{"formula": "amorphous GaZnO_x (Ga/Zn = 1/2)", "case": "O atom (bonded to 1 Ga and 3 Zn; to 1 Ga and 2 Zn without the defect; 3.42 Å from the defect) at an O vacancy (charge +2; the missing O was bonded to 1 Ga and 2 Zn; nearest metals Zn at 1.7 Å, Ga at 2.6 Å, Zn at 3.1 Å, Zn at 3.2 Å and Ga at 3.3 Å)", "xc": "LAK on r²SCAN geometries", "remark": "such values missed their lab check; a learned potential made the glass; the sign means little, as η is near 1", "oxygen-17 quadrupolar coupling C_Q [MHz]": -3.27}
{"formula": "amorphous GaZnO_x (Ga/Zn = 1/1)", "case": "O atom (bonded to 3 Ga and 1 Zn at 1.85 to 2.25 Å), defect-free, quenched sample 4", "xc": "r²SCAN with semicore states", "remark": "such values missed their lab check; a learned potential made the glass", "oxygen-17 quadrupolar coupling C_Q [MHz]": 3.73}
{"formula": "amorphous In-Ga oxide (In:Ga = 1:2)", "case": "O atom (bonded to 3 In and 1 Ga at 1.92 to 2.38 Å), defect-free, quenched sample 3", "xc": "LAK on r²SCAN geometries", "remark": "such values missed their lab check; a learned potential made the glass", "oxygen-17 quadrupolar coupling C_Q [MHz]": -1.20}
{"formula": "amorphous InGaO_x (In/Ga = 2/1)", "case": "O atom (bonded to 1 In and 2 Ga; 3.83 Å from the defect) at interstitial H (charge -1; as a hydroxyl; nearest metals Ga at 2.4 Å, In at 2.5 Å, In at 2.6 Å, In at 2.6 Å and In at 2.9 Å)", "xc": "LAK on r²SCAN geometries", "remark": "such values missed their lab check; a learned potential made the glass; it may ionize in a larger cell; metals trap two of the electrons, and in HSE06 such forms are almost never as stable as charge +1", "oxygen-17 quadrupolar coupling C_Q [MHz]": 4.69}
{"formula": "a-InGaZnO4 (cooling rate 3 K/ps)", "case": "O atom (bonded to 1 In, 1 Ga and 2 Zn; 2.13 Å from the defect) at interstitial H (charge -1; as a hydroxyl; nearest metals Ga at 2.4 Å, Ga at 2.4 Å, Zn at 2.6 Å, Ga at 3.2 Å and Ga at 3.3 Å)", "xc": "LAK on r²SCAN geometries", "remark": "such values missed their lab check; a learned potential made the glass; it may ionize in a larger cell; metals trap two of the electrons, and in HSE06 such forms are almost never as stable as charge +1", "oxygen-17 quadrupolar coupling C_Q [MHz]": 2.15}
{"formula": "amorphous InZnO_x (In/Zn = 2/1)", "case": "O atom (bonded to 4 In; 2.94 Å from the defect) at an O vacancy (charge 0; the missing O was bonded to 4 In; nearest metals In at 2.0 Å, In at 2.0 Å, In at 2.5 Å, In at 2.6 Å and In at 3.3 Å)", "xc": "LAK on r²SCAN geometries", "remark": "such values missed their lab check; a learned potential made the glass; it may ionize in a larger cell; includes a lasting rearrangement of the glass", "oxygen-17 quadrupolar coupling C_Q [MHz]": 2.10}
{"formula": "amorphous In-Ga-Zn oxide (In:Ga:Zn = 10:1:1)", "case": "O atom (neighbours Ga at 1.92 Å (which has 3 O), In at 2.10 Å (6 O), In at 2.12 Å (6 O); 3.14 Å from the defect) at an O vacancy with one H 3.3 Å away (charge -1; as H on metal; the missing O was bonded to 2 Ga and 1 Zn; the metals nearest to the vacant site are Ga at 1.6 Å, In at 2.0 Å, Ga at 2.2 Å, Zn at 3.3 Å and In at 3.7 Å)", "xc": "HSE06 on r²SCAN geometries", "remark": "such values missed their lab check; a learned potential made the glass; it may ionize in a larger cell; metals trap two of the electrons, and in HSE06 such forms are almost never as stable as charge +1; includes a lasting rearrangement of the glass", "oxygen-17 quadrupolar coupling C_Q [MHz]": 3.19, "electric field gradient asymmetry parameter": 0.59}
{"formula": "amorphous-phase Ga2O3", "case": "O atom (bonded to 2 Ga; to 3 Ga without the defect; 1.61 Å from the defect) at interstitial H (charge -1; as a hydroxyl; nearest metals Ga at 2.4 Å, Ga at 2.5 Å, Ga at 2.7 Å, Ga at 3.3 Å and Ga at 3.3 Å)", "xc": "r²SCAN", "remark": "such values missed their lab check; a learned potential made the glass; metals trap two of the electrons; includes a lasting rearrangement of the glass", "oxygen-17 quadrupolar coupling C_Q [MHz]": 4.81, "electric field gradient asymmetry parameter": 0.84}
{"formula": "amorphous GaZnO_x (Ga/Zn = 1/5)", "case": "O atom (bonded to 1 Ga and 3 Zn; 3.23 Å from the defect) at an O vacancy (charge +2; the missing O was bonded to 4 Zn; nearest metals Zn at 1.6 Å, Zn at 1.9 Å, Zn at 2.2 Å, Zn at 2.5 Å and Zn at 3.1 Å)", "xc": "r²SCAN", "remark": "such values missed their lab check; a learned potential made the glass; includes a lasting rearrangement of the glass", "oxygen-17 quadrupolar coupling C_Q [MHz]": -1.73, "electric field gradient asymmetry parameter": 0.66}
{"formula": "amorphous InGaZnO_x (In/Ga/Zn molar ratio 1/3/6)", "case": "O atom (bonded to 1 In, 1 Ga and 1 Zn at 1.81 to 2.13 Å), defect-free, quenched sample 5", "xc": "LAK on r²SCAN geometries", "remark": "such values missed their lab check; a learned potential made the glass; the sign means little, as η is near 1", "oxygen-17 quadrupolar coupling C_Q [MHz]": -3.63}
{"formula": "amorphous In-Ga-Zn oxide (In:Ga:Zn = 3:2:1)", "case": "O atom (bonded to 1 In and 2 Ga at 1.83 to 2.12 Å), defect-free, quenched sample 6", "xc": "LAK on r²SCAN geometries", "remark": "such values missed their lab check; a learned potential made the glass", "oxygen-17 quadrupolar coupling C_Q [MHz]": 4.68}
{"formula": "amorphous In-Ga-Zn oxide (In:Ga:Zn = 2:3:1)", "case": "O atom (bonded to 2 In and 2 Ga at 1.86 to 2.62 Å), defect-free, quenched sample 3", "xc": "r²SCAN with semicore states", "remark": "such values missed their lab check; a learned potential made the glass", "oxygen-17 quadrupolar coupling C_Q [MHz]": -2.91}
{"formula": "amorphous InGaZnO_x (In/Ga/Zn molar ratio 3/1/2)", "case": "O atom (bonded to 2 In and 2 Zn; 2.80 Å from the defect) at interstitial H (charge +1; as a hydroxyl; nearest metals Zn at 2.5 Å, In at 2.5 Å, In at 2.8 Å, In at 2.9 Å and Ga at 2.9 Å)", "xc": "HSE06 on r²SCAN geometries", "remark": "such values missed their lab check; a learned potential made the glass", "oxygen-17 quadrupolar coupling C_Q [MHz]": 2.51}
{"formula": "amorphous InZnO_x (In/Zn = 5/1)", "case": "O atom (neighbours Zn at 1.97 Å (which has 4 O), In at 2.23 Å (5 O), In at 2.27 Å (5 O), In at 2.33 Å (6 O); 2.8 Å from the defect) at interstitial H (charge -1; as H on metal; nearest metals In at 1.7 Å, In at 1.8 Å, In at 2.7 Å, Zn at 3.4 Å and Zn at 3.6 Å)", "xc": "HSE06 on r²SCAN geometries", "remark": "such values missed their lab check; a learned potential made the glass; usually not the lowest form at this charge; the sign means little, as η is near 1", "oxygen-17 quadrupolar coupling C_Q [MHz]": 1.54, "electric field gradient asymmetry parameter": 0.93}
{"formula": "amorphous In-Zn oxide (In:Zn = 1:2)", "case": "O atom (bonded to 1 In and 3 Zn; 3.06 Å from the defect) at an O vacancy holding two H (charge 0; as two H on metals; the missing O was bonded to 1 In and 3 Zn; nearest metals Zn at 1.9 Å, Zn at 2.0 Å, In at 2.1 Å, Zn at 2.7 Å and Zn at 2.9 Å)", "xc": "r²SCAN", "remark": "such values missed their lab check; a learned potential made the glass", "oxygen-17 quadrupolar coupling C_Q [MHz]": 1.48, "electric field gradient asymmetry parameter": 0.58}
{"formula": "amorphous GaZnO_x (Ga/Zn = 5/1)", "case": "O atom (bonded to 3 Ga; 3.65 Å from the defect) at an O vacancy holding one H (charge -1; as H on metal; the missing O was bonded to 3 Ga; nearest metals Ga at 1.6 Å, Ga at 1.7 Å, Ga at 2.2 Å, Ga at 3.2 Å and Ga at 3.3 Å)", "xc": "HSE06 on r²SCAN geometries", "remark": "such values missed their lab check; a learned potential made the glass; metals trap two of the electrons", "oxygen-17 quadrupolar coupling C_Q [MHz]": 6.04}